Within rev-vdW-DF2//r2SCAN+rVV10, N atom adsorbed on bare InP(110) (surface concentration 0.68E14 cm-2) (remark: the same calculation in r2SCAN+rVV10 missed its lab check; a bond of the surface opens) is found to have an adsorption energy (negative if bound) of -3.62 eV and an adsorption energy with respect to 1/2 N2(g) of 1.54 eV.
the gas-phase reaction SiH3CH3 → SiHCH3 + H2 was studied in transition-state theory on ωB97M-V//PBE0-D3(BJ) with Lindemann falloff (remark: this method missed its lab check on main-group rates), where its log10 of the rate constant in s⁻¹ at 300 °C in 100 Pa of N2 equals -9.2.